Computed values

With DFT (r2SCAN), we obtain for Bi16 Mn1 O56 Sn15 (P-1) an E_f of -1.62 eV per atom. With DFT (r2SCAN), we obtain for Aurivillius-phase SrBi2Ta2O9 (Cmc21) an E_f of -2.60 eV per atom. Calculations on F5 P1 (P63/mmc) with r²SCAN+rVV10 yield an E_f of -2.83 eV per atom. With r²SCAN+rVV10, we obtain for S1 Sb1 Sc2 (R-3m) an E_f of -1.58 eV per atom. Calculations on Sb1 Sn4 Sr3 (I4/mcm) with r²SCAN+rVV10 yield an E_f of -0.77 eV per atom. Calculations on Ge1 Li1 Te2 (P-1) with DFT (r2SCAN) yield an E_f of -0.50 eV per atom. Calculations on Fe1 Ir3 O8 (Immm) with DFT (r2SCAN) yield an E_f of -1.07 eV per atom. With DFT (LDA), we obtain for HfTa3C4 (Pm-3m) an E_f of -0.79 eV per atom. Calculations on Ba2 Sb2 Zn1 (Ibam) with r²SCAN+rVV10 yield an E_f of -1.07 eV per atom. Calculations on Mn1 Na1 O6 Si2 (C2/c) with hybrid DFT (HSE06) yield an E_f of -2.54 eV per atom. With DFT (r2SCAN), we obtain for CuHf6N4 (Cmcm) an E_f of -1.50 eV per atom. Calculations on Bi1 Sc2 Se1 (R-3m) with r²SCAN+rVV10 yield an E_f of -1.31 eV per atom. Calculations on Ag1 Sr2 Zn7 (Amm2) with r²SCAN+rVV10 yield an E_f of -0.22 eV per atom. With hybrid DFT (HSE06), we obtain for Ni8 O16 Sn1 Zn7 (R-3m) an E_f of -1.33 eV per atom. With DFT (r2SCAN), we obtain for Ir7 La23 Mg4 (P63mc) an E_f of -0.49 eV per atom. With DFT (r2SCAN), we obtain for Zr3CoSi3 (C2/m) an E_f of -0.92 eV per atom. With DFT (r2SCAN), we obtain for cubic antiperovskite Mg3SbN an E_f of -0.76 eV per atom. Calculations on MgHg4Te5 (I-4m2) with hybrid DFT (HSE06) yield an E_f of -0.43 eV per atom. With DFT (r2SCAN), we obtain for I3 La3 Pb1 (I4132) an E_f of -1.38 eV per atom. With DFT (LDA), we obtain for hexagonal ZrO (P-62m) an E_f of -3.05 eV per atom. Calculations on BaSr3Ti4O12 (P4/mmm) with r²SCAN+rVV10 yield an E_f of -3.53 eV per atom. With DFT (r2SCAN), we obtain for Hf23 N12 V1 (Pmm2) (treated as non-magnetic) an E_f of -1.32 eV per atom. With DFT (r2SCAN), we obtain for Cu2CdSnSe3S (Cm) an E_f of -0.47 eV per atom. Calculations on As1 Th1 (Fm-3m) with DFT (r2SCAN) yield an E_f of -1.60 eV per atom. With r²SCAN+U, we obtain for spinel MnRh2O4 an E_f of -1.33 eV per atom. Calculations on Ag1 N1 Y3 (Pnma) with DFT (r2SCAN) yield an E_f of -0.92 eV per atom. Calculations on Hf1 Ni3 Si2 (C2/m) with DFT (r2SCAN) yield an E_f of -0.73 eV per atom. Calculations on SiC3P4O12N8H20 (P1) with HSE06+D3 yield an E_f of -0.96 eV per atom. With r²SCAN+rVV10, we obtain for PN5S3F2 (R3m) an E_f of -0.22 eV per atom. With DFT (r2SCAN), we obtain for H3 N1 Na1 O3 P1 (P63) an E_f of -1.53 eV per atom. With DFT (r2SCAN), we obtain for F6 Rb2 W1 (P-3m1) an E_f of -2.91 eV per atom. Calculations on La1 Mo1 O4 (C2/c) with DFT (r2SCAN) yield an E_f of -2.88 eV per atom.